Q: What does r²SCAN on r²SCAN+rVV10 geometries give for a surface Hf atom (bonded to 6 O; 0.9 Å below the adsorbate-free surface's top heavy atom) beside reacted Cl2 (split into Cl (on Hf) and Cl (on O)) on bare monoclinic HfO2(001) (coverage 0.95 per nm²) (remark: the surface is metastable, as it has a lower form; other products may be lower)?
A: The Bader effective charge of hafnium in the ground state is 2.61 e and the Q_Bader of Hf (final state, incl. core-hole charge) is 2.75 e.

Q: What does DFT (PBEsol) give for the band of the O-H stretch of weakly hydrogen-bonded OH bonded to Si (the lower in wavenumber of 2 such; 2 modes per cell) at the reacting site after the step O-SiMe3* + AlCl3 → O-AlCl2* + SiMe3Cl (earlier: SiMe3(NMe2) binds at O-H and loses NMe2 as HNMe2) on hydroxylated α-cristobalite SiO2(101) (single silanols, 4.9 OH/nm²) (1.6 nm² surface cell) (remark: not checked against measurements; the product may have lower forms; rough, from few k-points)?
A: The infrared band strength per cell, summed over the two in-plane axes is 1300 km/mol.

Task: estimate the rev-vdW-DF2 result for SiCl2F* → SiClF* + Cl* on the Si/Ti-terminated C54-TiSi2(131) surface (lattice parameters a < b < c) (remark: not checked against measurements).
Answer: Δ_rE for separately adsorbed species -0.74 eV

Task: estimate the r2SCAN meta-GGA result for a Be–vacancy defect pair (BeGa–VAs) in zinc-blende gallium monoarsenide (space group F-43m) (q = 0, point group Cs).
Answer: mean Be–As distance over 3 neighbors of the defect Be atom in a 64-site cell with one k-point 2.216 Å and net μ_spin 0 μ_B